Simulation summary

Fe$_5$Ni$_6$Ge (Immm, #71) was studied in SOGGA11 (remark: doubtful: it includes the strain energy of another functional's geometry), where its ΔE$_f$ equals -0.06 eV per atom. VZrPt2S8 (P3m1) was studied in HSE06+D3(BJ), where its calculated band-gap energy equals 0.00 eV. Mn3CdO4 (R-3m) was studied in r²SCAN, where its compression modulus equals 161 GPa. VRuCrPt (Pmmm, #47) was studied in AM05, where its density of electronic states g(E) within roughly 0.2 eV on either side of the Fermi level equals 0.981 states/eV per atom and its mean Fermi speed equals 3.986 10⁵ m/s.